Computed values

hydroxylated α-cristobalite SiO2(101) (single silanols, 4.9 OH/nm²), band of the symmetric C-H stretch of CH3 bonded to Si (3 modes per cell) at the reacting site before the step O-SiMe3* + ZrCp(NMe2)3 → O-Zr(C5H5)(NMe2)2* + SiMe3(NMe2) (earlier: SiMe3(NMe2) binds at O-H and loses NMe2 as HNMe2), lateral cell size 1.6 nm² / PBEsol (remark: such values missed their lab check in r2SCAN+rVV10) / intensity-weighted band center in the harmonic approximation 2945 cm⁻¹